Computed values

An In atom (bonded to 4 O; to 5 O without the defect; 2.68 Å from the defect) at an O vacancy (charge +2; the missing O was bonded to 2 In, 1 Ga and 1 Zn; nearest metals In at 2.1 Å, Ga at 2.4 Å, In at 2.7 Å, Zn at 2.7 Å and In at 3.5 Å) in amorphous In-Ga-Zn-O (In:Ga:Zn = 2:1:1) was studied in DFT-r2SCAN (remark: not checked against measurements; a learned potential made the glass; without the cell's charged background, about 0.2 eV higher per unit of positive charge; with the core hole its sign may differ), where its initial-state contribution to the In 1s binding energy shift from the average over In atoms in the defect-free film equals 0.09 eV and its ΔEB(In 1s, initial state) with respect to the same site in the defect-free cell equals 0.12 eV. wurtzite GaN co-doped with Zn (25% of cation sites) and Sn (25% of cation sites) (stress-free, one quasi-random Ga24Zn12Sn12N48 cell) was studied in HSE06 on r2SCAN+rVV10 geometries (remark: this method missed its lab check), where its calculated band gap Eg (counting any defect levels) equals 1.19 eV. An N atom (in C12H33N4Zr; bonded to 2 C and Zr; one of 3 alike) of reacted Zr(NEtMe)4 (turned into C12H33N4Zr (with H from the slab, on O)) on β-Si3N4 (0001) facet functionalized with OH at 6.0/nm² and NH at 6.0/nm² (coverage 0.67 per nm²) was studied in r2SCAN ΔSCF on r2SCAN+rVV10 geometries (remark: not checked against measurements; the surface is metastable, as it has a lower form; other products may be lower), where its N 1s binding energy shift relative to N bonded to 2 C and Zr in gas-phase TEMAZ equals 0.06 eV, its initial-state part of the N 1s shift (relative to N bonded to 2 C and Zr in gaseous Zr(NEtMe)4) equals 0.85 eV and its final-state (screening) part of the N 1s shift (relative to N bonded to 2 C and Zr in gaseous Zr(NEtMe)4) equals -0.79 eV. Within PBEsol + Landauer transport, the fcc Rh Σ3(111)[1-10] symmetric tilt GB (coherent twin) with Ni solute (substituting for Rh, 3.2 solute atoms per nm²) (remark: the same calculation in r2SCAN missed its lab check on pure metals' clean boundaries; what a magnetic solute adds depends strongly on the functional; the functionals differ on the solute's moment; may not be converged; its magnetic state is unsure) is found to have an impurity-induced excess boundary resistance (resistance × area) of 0.0689 fΩ m², an ASR (area-specific resistance) of 0.147 fΩ m², an electron reflection coefficient R (mean) of 24.4 % and a Landauer–Büttiker conductance per unit area of 1.663 ×10¹⁵ S/m². Within r2SCAN+rVV10, MgCp2 adsorbed on bare RuAl(110) (coverage 1.00 per nm², intact) (remark: partly dissociated, with a bond stretched by over 18%; at best metastable, as a reacted form is lower in r2SCAN+rVV10) is found to have a surface deformation energy of 0.22 eV. A substitutional Nb impurity at the Hf site complexed with a substitutional Sn impurity at the Hf site in baddeleyite-type hafnium dioxide (charge -2, spin 1/2, about C1 symmetry, nucleus: Hf with 7 O at 2.04 to 2.25 Å, 3.54 Å from the atom with the most spin) was studied in DD-PBE0 on HSE06 geometries, where its net spin within the atom's Voronoi cell equals 0.002 electrons. O-site C with added H close to the a-Al2O3/a-In3GaZn2O8 interface (0.3 Å into the amorphous Al2O3 from interface 1) was studied in DFT-HSE06 (remark: one site in one model; includes a wider rearrangement of the stack; an unsure charge correction; the passivant doesn't stay bonded at the defect; not checked against measurements), where its binding energy (positive if bound) relative to interstitial H 5.3 Å into the amorphous In3GaZn2O8, Fermi level at the VBM of amorphous In3GaZn2O8 equals -0.36 eV, its H binding energy relative to interstitial H 5.3 Å into a-In3GaZn2O8, positive if bound, EF at midgap of a-In3GaZn2O8 equals -0.36 eV and its binding energy (positive if bound) relative to interstitial H 5.3 Å into the amorphous In3GaZn2O8, Fermi level at the CBM of amorphous In3GaZn2O8 equals -0.30 eV. Within LAK on r2SCAN geometries, an O atom (bonded to 1 Ga and 2 Zn; 3.98 Å from the defect) at an O vacancy (charge +2; the missing O was bonded to 2 Ga and 1 Zn; nearest metals Ga at 1.8 Å, Zn at 2.5 Å, Ga at 2.6 Å, Ga at 2.7 Å and Ga at 3.4 Å) in Ga-Zn-O in the amorphous phase (Ga:Zn at. ratio 1:1) (remark: such values missed their lab check; a learned potential made the glass; includes a lasting rearrangement of the glass) is found to have an electric quadrupole coupling constant C_Q of the O-17 nucleus of -4.21 MHz. A C atom (in C7H9Ru; bonded to H, 2 C and Ru; one of 4 alike) of the adsorbed product of the step Ru(EtCp)2 → Ru(EtCp)* + EtCp* on pristine ruthenium (0001) substrate (coverage 0.99 per nm²) was studied in r2SCAN+rVV10 (remark: the product may have lower forms), where its interatomic distance between bonded C and H atoms equals 1.08 Å, its shortest C-C bond distance equals 1.42 Å, its longest C–C bond length equals 1.43 Å, its interatomic distance between bonded C and Ru atoms equals 2.28 Å and its height relative to the topmost heavy atom of the surface before adsorption equals 3.7 Å. Within r2SCAN with semicore states, a Ga atom (bonded to 4 O at 1.82 to 1.92 Å) (the higher in coupling of 2 such) in amorphous In-Ga-Zn-O (In:Ga:Zn = 1:2:1) (defect-free, quenched sample 6) (remark: such values missed their lab check; a learned potential made the glass) is found to have a ⁷¹Ga quadrupolar coupling constant C_Q of 26.7 MHz. the reaction IrCl3* → IrCl2* + Cl* on Ir(111) precovered with 4.8 C2H5 per nm² (1.03 nm² cell) was studied in harmonic transition-state theory on r2SCAN+rVV10//rev-vdW-DF2 (remark: the same calculation in rev-vdW-DF2 missed its lab check on clean surfaces' barriers; the layer rearranges into a higher form than its reference, and a lower one may exist; may be too fast, as any rise to the separated fragments isn't counted), where its log10 of the forward rate coefficient in s⁻¹ at 200 °C equals 8.3, its log10 of the forward rate coefficient in s⁻¹ at 300 °C equals 9.1, its log10 of the forward rate coefficient in s⁻¹ at 400 °C equals 9.7 and its log10 of the probability of reaction per impinging gas molecule at 300 °C, provided the layer does not block it equals 0.0. Within HISS, C on O's site next to a vacancy of O in α-Al2O3 (space group R-3c) (net spin 0 μB at charge 0 and 1 μB at charge -1) (remark: a lower electronic state was found; such values missed their lab check) is found to have an emission linewidth at 0 K for electron capture by the 0 charge state of 0.73 eV and a full width at half maximum of the emission band at 0 K for hole capture at charge -1 of 0.70 eV. Within r2SCAN on HSE06 geometries, a substitutional N impurity at the O site complexed with a substitutional Ti impurity at the Zr site in monoclinic zirconium oxide (space group P21/c) (charge +2, spin 1/2, on the O site with 3 Zr at a mean 2.09 Å, about C1 symmetry, nucleus: O with 3 Zr at 2.05 to 2.14 Å, 2.83 Å from the atom with the most spin) (remark: in a test radical the isotropic part was over 25% off the all-electron value) is found to have a Fermi contact hyperfine coupling a_iso of ¹⁷O of -6.04 MHz and an anisotropic ¹⁷O hyperfine coupling constant b (A∥ = a + 2b) of -3.09 MHz. A substitutional Mo impurity at the Ga site in β-gallia (space group C2/m) (on the Ga site with 6 O neighbours at a mean 2.00 Å, net spin 1 μB at charge +2 and 2 μB at charge +1) was studied in DFT-HSE06, where its offset ΔQ of the potential energy curve minima for charge states +2 and +1 equals 1.79 amu^½ Å and its ΔR_max between charge states +2 and +1 equals 0.12 Å. Y adatom on a free-standing 1T-HfSe2 monolayer with a nearest-neighbour Se divacancy across the layer, one vacancy in the top and one in the bottom face was studied in RPBE on r2SCAN+rVV10 geometries (remark: the same calculation in r2SCAN+rVV10 missed its lab check; may not be converged; the empty opening is metastable), where its transition-state energy for penetration relative to the free atom equals -2.56 eV and its relative energy of the pass-through transition state (zero: adatom on pristine sheet) equals 1.18 eV. Within r2SCAN+rVV10, Al,Ta-codoped polar orthorhombic HfO2 (Pca2₁) with 6.25% Al and 6.25% Ta on the cation sites ((001) film at 0% biaxial strain, one quasi-random Hf28Al2Ta2O64 cell, uniform polarization reversal with oxygen crossing the cation planes, through Pbcm) (remark: not checked against measurements) is found to have a polarization switching barrier of 164.3 meV per formula unit, a reaction energy of polarization switching, E_final − E_initial, without dopant rearrangement of 2.3 meV per formula unit and a spontaneous polarization Ps (half the switched charge along c) of 74.0 μC/cm2. Within DFT-HSE06, Hf on Al's site next to a vacancy of N in wurtzite AlN (space group P63mc) (charge +1, spin 1/2, about Cs symmetry, nucleus: N with 4 Al at 1.87 to 1.90 Å, 3.61 Å from the atom with the most spin, mean of 2 alike) is found to have a smallest-magnitude principal value of the ¹⁴N hyperfine tensor of 14.1 MHz, a principal component of A(¹⁴N) with the second-largest magnitude of 14.3 MHz, an A(¹⁴N) principal value (largest in magnitude) of 22.8 MHz and a core-polarization contribution to the ¹⁴N isotropic hyperfine coupling constant of -2.55 MHz. a free-standing (111) slab of polar orthorhombic (Pca21) Hf0.5Zr0.5O2 with 6 cation layers (polar axis c, Hf and Zr in alternate planes, with 1 × (OH⁻ added on the positive face and H⁺ added on the negative face), doped with 2 Y for Hf and 1 O vacancy per 45 Å² cell, dopants in the outermost cation layer at the polarization's positive face) was studied in LDA on r2SCAN+rVV10 geometries (remark: the same calculation in r2SCAN+rVV10 missed its lab check; includes a lasting rearrangement of the host; the doped film is only metastable with the dopants in the middle), where its segregation energy ΔE_seg (zero for Y at the film centre, negative = more stable) equals -1.115 eV per Y. the gas-phase metathesis WOF4 + SiH3N(CH3)2 → WO(N(CH3)2)F3 + SiH3F was studied in PW6B95-D3(BJ)//ωB97X-D3(BJ) (ωB97X-V for some structures) (remark: not checked against measurements), where its activation enthalpy at 298 K relative to the separated reactants on the singlet surface equals -28.0 kJ mol⁻¹. Within r2SCAN+rVV10, (Ba, W)-codoped t-HfO2 (P42/nmc) with dopants on 3.12% and 3.12% of cation sites, respectively (stress-free, one quasi-random Hf30BaWO64 cell) (remark: the tetragonal cell is distorted, and is tetragonal only on average) is found to have an average Born effective charge of Ba of 2.87 e, an average Born effective charge of Hf of 5.26 e, an average Born effective charge of W of 6.37 e and an average Born effective charge of O of -2.61 e. an excess carbon atom in a-Ta75Si25 (mean over cells) was studied in r2SCAN on a learned potential's geometries (remark: a learned potential made the glass; too high, as those sites weren't relaxed in DFT), where its median of the other sites' energies referenced to the most stable site equals 2.16 eV. Within B3LYP-D4/C-PCM, the first transition state in the aqueous cleavage of the Ge-O bond of Ge(OH)3-OGe(OH)3 (a cluster model of GeO2) by HF (4 further explicit waters, etchant at 1 mol/L, associative path; at this point: Ge-F forms) is found to have a d(Ge–O) for the bond to the leaving group of 1.767 Å, an imaginary-mode frequency νi (magnitude) of 117 cm-1, an interatomic distance r(Ge-F) for the developing bond of 2.478 Å and an attack angle relative to the bond to the leaving group of 81 deg. Within ωB97M-V//ωB97X-D3(BJ), the gas-phase dissociative electron attachment e⁻ + Sb(OH)(OiPr)2 → Sb(OiPr)2⁻ + OH (remark: not checked against measurements) is found to have a thermochemical threshold Eth(0 K) of 2.53 eV. an As dangling bond (backed by one As, one Ga and one In) with added O near the interface of Al2O3 on As-terminated In0.5Ga0.5As(001) (0.9 Å into the In0.5Ga0.5As from interface 1, the upper As-terminated (001) face of In0.5Ga0.5As against Al2O3) was studied in DFT-HSE06 (remark: one site in one model; the passivant also bonds to other atoms), where its total spin magnetisation in charge state 0 equals 1 Bohr magnetons, its d_min of the O atom (bond to As, q = 0) equals 1.748 Å, its IAO charge of the O atom, charge state 0 equals -0.79 e and its largest atomic Hirshfeld spin population, on As, charge state 0 equals 0.53 Bohr magnetons.